Computed values

TASK run on interstitial O near the interface of amorphous SiO2 on amorphous InGaZnO4, 1.6 Å into the amorphous SiO2 from interface 2, bonded to 2 O at charge +2, bonded to 2 Si at charge -2 (remark: one site in one model; the defect moves or rebonds away from this site; not converged with the cell's size; the same calculation in HSE06 missed its lab check) finished: transition level above valence band of amorphous InGaZnO4 (0/-2) = 1.04 eV
r²SCAN run on amorphous In-Ga-Zn-O (In:Ga:Zn = 2:1:1), In atom (bonded to 4 O and 1 H; to 5 O without the defect; 2.17 Å from the defect) at an O vacancy holding one H (charge +1; as H on metal; the missing O was bonded to 3 In and 1 Zn; nearest metals Zn at 1.9 Å, In at 2.2 Å, In at 2.4 Å, In at 2.6 Å and In at 3.5 Å) (remark: not checked against measurements; a learned potential made the glass; without the cell's charged background, about 0.2 eV higher per unit of positive charge; with the core hole its sign may differ) finished: initial-state In 1s binding-energy shift (relative to its element's mean in the defect-free film) = 0.51 eV, initial-state In 1s binding-energy shift (relative to the same atom without the defect) = 0.24 eV
harmonic transition-state theory on RPBE//rev-vdW-DF2 run on surface reaction BH2OH_ads → BHOH_ads + H_ads on single-crystal Mo(111) finished: log10 of the forward rate constant in s⁻¹ (200 °C) = 12.7, log10 of the forward rate constant in s⁻¹ (300 °C) = 12.8, log10 of the forward rate constant in s⁻¹ (400 °C) = 12.9, log10 of the backward rate constant in s⁻¹ (300 °C, per site at unit coverages) = 9.6, log10 of the reaction probability per collision from the gas (300 °C) = 0.0
PBE0-D3(BJ)//ωB97X-D3(BJ) run on the gas-phase ion-pair formation e⁻ + IrH(PF3)3 → Ir(PF3)3⁺ + H⁻ + e⁻ (remark: not checked against measurements) finished: thermochemical threshold energy at 0 K = 10.29 eV
r²SCAN run on ordinary Ga–O bond in the vicinity of the interface of amorphous HfO2 on amorphous InGaZn4O7, 2.1 Å into the amorphous InGaZn4O7 from interface 1, total charge 0, reaction: Ga-O + H2 → Ga-H + H-O (remark: one path at one site in one model; not checked against measurements) finished: energy of the initial state relative to the neutral site alone and H2 in the gas = 1.09 eV, energy of the transition state relative to the neutral site alone and H2 in the gas = 1.35 eV
harmonic transition-state theory on optB88-vdW//rev-vdW-DF2 run on conversion of adsorbed CH3C(CH2)C(CH3)CHO and adsorbed oxygen into adsorbed CH3C(CH)C(CH3)CHO and adsorbed OH on Ru(10-15) (remark: the same calculation in rev-vdW-DF2 missed its lab check on barriers) finished: log10 of the forward rate constant in s⁻¹ (200 °C, per site at unit coverages) = -6.9, log10 of the forward rate constant in s⁻¹ (300 °C, per site at unit coverages) = -3.4, log10 of the forward rate constant in s⁻¹ (400 °C, per site at unit coverages) = -0.9, log10 of the backward rate constant in s⁻¹ (300 °C, per site at unit coverages) = 3.1
r2SCAN with HSE06 band edges run on cuprite (dicopper oxide), platinum-for-copper substitution (remark: spin-orbit coupling matters here, and is left out; less sure for a partly filled d or f shell) finished: transition level above valence band (0/-1) = 1.40 eV, transition level below conduction band (0/-1) = 0.63 eV
HISS run on a regular Ge-Ge bond near the interface of GeO2 on Ge(001), 1.1 Å into the Ge from interface 1, total charge 0, reaction: among the atoms of Ge-Ge + NH3, a step that breaks Ge-Ge, Ge-Ge, Ge-N and N-H and forms Ge-H, Ge-N and Ge-H (remark: one path at one site in one model; not checked against measurements) finished: reaction energy (final less initial state) = 2.79 eV
PBEsol ΔSCF on r2SCAN+rVV10 geometries run on OH-terminated α-quartz SiO2(0001) with 9.7 OH nm⁻² as geminal silanols, C atom (in C3H9Si; bonded to 3 H and Si; one of 3 alike) of the adsorbed product of the step O-H* + SiMe3(NMe2) → O-SiMe3* + HNMe2, coverage = 0.70/nm2 (remark: not checked against measurements; the product may have lower forms) finished: core-level C 1s binding-energy shift (relative to C bonded to 3 H and Si in gaseous SiMe3(NMe2)) = -0.12 eV
r2SCAN with semicore states run on a-In2O3, O atom (bonded to 4 In at 2.08 to 2.54 Å), melt-quench model no. 1, without defects (remark: such values missed their lab check; a learned potential made the glass) finished: quadrupole coupling C_Q of ¹⁷O = -2.75 MHz
PBEsol with a finer k-mesh on r2SCAN+rVV10 geometries run on (0001)-oriented wurtzite Al0.67Sc0.33N between short-circuited titanium-terminated TiN(111) electrodes, 8 cation planes thick, ordered alloy with zigzag chains of the rarer cation, rock-salt TiN strained to fit the film, single domain, with 1/3 N added for each outermost cation at its top interface (remark: not checked against measurements; the electrode is strained by up to 5.6%; an interface reacted) finished: energy difference between the polarities (polarized up minus down) = -0.59 J/m²
ωB97M-V//ωB97X-D3(BJ) run on reaction GeH2FCl⁺(g) → GeH2Cl⁺(g) + F(g) (remark: not checked against measurements) finished: dissociation energy at 0 K = 1.83 eV
optB88-vdW//rev-vdW-DF2 run on the reaction SiF2CH3* → SiFCH3* + F* on Si-terminated tetragonal MoSi2(112) (remark: not checked against measurements) finished: reaction energy (each species adsorbed separately) = -0.04 eV
r2SCAN ΔSCF run on 4H-carborundum, carbon–carbon complex (C_i–C_i), 4H polytype, charge +2, on the C site with 4 Si at 1.88 to 1.90 Å and the C site with 4 Si at 1.89 Å, atom: C with 2 C at 1.29 to 1.41 Å and 2 Si at 1.89 to 1.98 Å, part of the defect (remark: such values missed their lab check; less sure, as charge may have moved towards the hole) finished: core-level C 1s binding-energy shift (relative to the mean over C's sites in the perfect crystal) = 2.57 eV, final-state (screening) part of the C 1s shift (relative to the mean over C's sites in the perfect crystal) = -0.21 eV
r2SCAN+rVV10 run on non-crystalline Si3N4 with 4.3 surface NH2 and 4.3 surface NH per square nanometer, reaction [C4H11N]* + MoO2Cl2 → [C4H11N]·MoO2Cl2 at a full inhibitor layer of butylamine (bound by BuNH2 → C4H11N*; 1.7 per nm²), less one molecule per cell,, 1.16 nm² supercell (remark: one patch of a glass that a learned potential made; the reference layer relaxed to a lower form; the slab has a lower form) finished: reacting Mo-N distance at the transition state = 2.78 Å, reacting N-Si distance at the transition state = 2.52 Å
PBEsol ΔSCF on r2SCAN+rVV10 geometries run on p(2×2)-O/Ir(111) (0.25 ML, fcc hollow), surface O atom (bonded to C of the adsorbate; 1.9 Å above the adsorbate-free surface's top heavy atom) beside reacted CF (split into CO (with O from the slab, on Ir) and F (on Ir)), coverage = 0.98/nm2 (remark: its lab check passed, but had no case like this; other products may be lower) finished: core-level O 1s binding energy (from the Fermi level, calibrated to one measured line) = 532.05 eV
LAK on r2SCAN geometries run on amorphous In-Zn oxide (In:Zn = 1:2), O atom (bonded to 2 In and 2 Zn; 3.01 Å from the defect) at an O vacancy holding two H (charge +2; as one H on metal and a hydroxyl; the missing O was bonded to 2 In and 2 Zn; nearest metals Zn at 1.9 Å, In at 2.0 Å, In at 2.3 Å, Zn at 3.0 Å and Zn at 3.5 Å) (remark: such values missed their lab check; a learned potential made the glass) finished: quadrupole coupling C_Q of ¹⁷O = 2.47 MHz
ωB97M-V//ωB97X-D3(BJ) run on removal of one neutral chlorine atom from gaseous NbCl4(NCO)⁻ to leave NbCl3(NCO)⁻ (remark: not checked against measurements; far from the other functionals) finished: dissociation energy at 0 K = 3.54 eV
r2SCAN+rVV10//rev-vdW-DF2 run on CH3CH(CH3)NCCH2 adsorbed on Ni/Si-terminated NiSi(111) (remark: the same calculation in rev-vdW-DF2 missed its lab check on binding energies) finished: harmonic free energy of adsorption at 10 Pa (200 °C) = -1.45 eV, harmonic free energy of adsorption at 10 Pa (300 °C) = -1.14 eV, harmonic free energy of adsorption at 10 Pa (400 °C) = -0.83 eV
scalar-relativistic r2SCAN run on magnesium–indium neutral-atom pair in isolation, lowest electronic state identified finished: energy of the next electron configuration found above the lowest (0.8 Å apart) = 0.36 eV, energy of the next electron configuration found above the lowest (0.9 Å apart) = 0.35 eV, energy of the next electron configuration found above the lowest (1 Å apart) = 0.89 eV, energy of the next electron configuration found above the lowest (1.4 Å apart) = 1 eV, energy of the next electron configuration found above the lowest (1.5 Å apart) = 0.84 eV, energy of the next electron configuration found above the lowest (1.6 Å apart) = 0.67 eV
PBE0-D3(BJ)/SMD//B3LYP-D4 run on HF-induced Si–H bond rupture in SiH3-H in aqueous media, explicit solvation by 3 further H2O, 1 mol dm⁻³ etchant, by an associative mechanism (remark: this method missed its lab check; the change with temperature is unreliable) finished: log10 of the Eyring rate per bond in s⁻¹ (80 °C, 1 mol/L of etchant) = -0.3
r²SCAN run on rock salt AlN with compensating vacancies on 4.17% of the cation sites and compensating vacancies on 4.17% of the N sites, relaxed lattice, Al46N46 simulation cell finished: lattice constant a = 4.052 Å
r²SCAN run on amorphous In-Ga-Zn-O (In:Ga:Zn = 1:1:4), O atom (bonded to 1 In and 3 Zn; 3.00 Å from the defect) at interstitial H (charge -1; as H on metal; nearest metals Zn at 1.7 Å, In at 1.8 Å, Zn at 2.6 Å, Ga at 3.2 Å and Zn at 3.2 Å) (remark: such values missed their lab check; a learned potential made the glass; usually not the lowest form at this charge) finished: quadrupole coupling C_Q of ¹⁷O = 1.13 MHz, field-gradient asymmetry η = 0.62
PBE0-D3(BJ) run on the gas-phase reaction Ru(allyl)2(cod) + NH3 → Ru(allyl)(NH2)(cod) + propene, cod: 1,5-cyclooctadiene (remark: not checked against measurements; the barrier from the reactants' complex may be much higher) finished: activation enthalpy at 298 K (one step, from separated reactants) = 144.7 kJ/mol, activation entropy at 298 K and 1 bar (one step, from separated reactants) = -134 J/(mol K)
r2SCAN+rVV10 run on the coincidence interface of B20 CoSi(001) with Ru(0001), matched at 5:15 surface cells, rotated by 11.6°, Ru strained by 2.5% and -1.4% (remark: the same calculation in r2SCAN missed its lab check; an idealized interface; the interface was relaxed in a higher electronic state; its electronic or magnetic state is unsure) finished: work of adhesion = 4.25 J/m²
transition-state theory on optB88-vdW//r2SCAN+rVV10 run on amorphous HfO2 with 6.7 OH per nm², (cyclopentadienyl)tris(dimethylamido)hafnium adsorbed on a full inhibitor layer of butyl(dimethylamino)dimethylsilane (bound by SiMe2(nBu)(NMe2) + H* → SiC6H15* + C2H7N; 2.5 per nm²), less one molecule per cell,, 1.19 nm² cell, gas at 10 Pa (remark: not checked against measurements; one patch of a glass that a learned potential made; with estimated vibrations) finished: log10 of the equilibrium fractional coverage by the intact molecule, ignoring reactions (250 °C) = -4.2
r²SCAN run on P_Si at a Si dangling-bond site backed by three Si atoms near the Si(001)/Al2O3 interface, in the silicon, 0.9 Å away from interface 1 with Al2O3, top (001) face (remark: one site in one model; not checked against measurements) finished: passivation reaction energy (negative if exothermic) exchanging atoms with black P and Si (Fermi level at mid-gap of Si) = -1.54 eV
r²SCAN run on amorphous In-Ga-Zn-O (In:Ga:Zn = 2:2:1), O atom (neighbours Ga at 1.82 Å (which has 4 O), Ga at 2.06 Å (5 O), Zn at 2.06 Å (4 O), In at 2.25 Å (6 O)), melt-quench model no. 7, without defects (remark: not checked against measurements; a learned potential made the glass) finished: initial-state O 1s binding-energy shift (relative to its element's mean in the defect-free film) = 0.29 eV
HSE run on zincblende SiGe (F-43m), antimony–phosphorus complex (Sb_Si–P_Ge), ordered alloy, ground-state structure in each charge state (remark: not checked against measurements) finished: change in formation energy at a hydrostatic volume change of -1.5% (charge 0) = 67 meV, change in formation energy at a hydrostatic volume change of +1.5% (charge 0) = -68 meV, change in formation energy at -2% biaxial strain in the (001) plane in the most favourable orientation (charge 0) = 90 meV, change in formation energy at +2% biaxial strain in the (001) plane in the most favourable orientation (charge 0) = -142 meV, change in formation energy at -1% strain under uniaxial stress along [110] in the most favourable orientation (charge 0) = -10 meV, change in formation energy at +1% strain under uniaxial stress along [110] in the most favourable orientation (charge 0) = -68 meV
rev-vdW-DF2 run on AlFI2 on the Al/Ir-terminated (110) surface of IrAl (remark: some starts fell apart, so it may be short-lived) finished: zero-point energy change on adsorption = 0.01 eV, net Bader charge on the adsorbate = 0.43 e, work function change on adsorption (one adsorbate per 1.02 nm²) = 0.16 eV, highest harmonic wavenumber of the adsorbate = 802 cm-1
ωB97M-V//ωB97X-D3(BJ) run on CF2BrCF2⁺ formation from gas-phase CF2BrCF2Br (e⁻ + CF2BrCF2Br → CF2BrCF2⁺ + Br + 2e⁻), parent molecule: 1,2-dibromotetrafluoroethane finished: thermochemical threshold energy at 0 K = 11.52 eV
HSE06 on r2SCAN+rVV10 geometries run on polar orthorhombic HfO2 (space group 29) with a cation-site Zr fraction of 50%, zero stress, single Hf16Zr16O64 SQS, lowest-energy unconstrained switching path found, 32 f.u. reversed finished: calculated band gap (at the transition state) = 5.67 eV